Computed values

delafossite CuAlO2 (R-3m, no. 166), +1.6% biaxial strain in the (0001) plane, other dimensions held / PET-OMat-S (machine-learned potential) / energy relative to the unstrained cell: 5.380 meV/atom / mean in-plane stress, positive in tension: 5.074 GPa
KZnP (P63/mmc, no. 194), +2% biaxial strain in the (0001) plane / r2SCAN / energy relative to the unstrained cell: 8.031 meV/atom / mean in-plane stress, positive in tension: 2.848 GPa